Simulation summary

- CdI2-type vanadium dichloride, at T = 600 K: r2SCAN+U+rVV10 frequency at 50% cumulative lattice thermal conductivity 76 cm^-1, frequency at 90% cumulative lattice thermal conductivity 138 cm^-1
- orthorhombic triiron boride, at T = 600 K: r²SCAN frequency at 50% cumulative lattice thermal conductivity 96 cm^-1, frequency at 90% cumulative lattice thermal conductivity 209 cm^-1
- monoclinic lanthanum oxysulfate [C2/c], at T = 600 K: r²SCAN frequency at 50% cumulative lattice thermal conductivity 70 cm^-1, frequency at 90% cumulative lattice thermal conductivity 412 cm^-1
- ZnCr2O4 [Fd-3m], at 300 K: r2SCAN+U frequency at 50% cumulative lattice thermal conductivity 74 cm^-1, frequency at 90% cumulative lattice thermal conductivity 233 cm^-1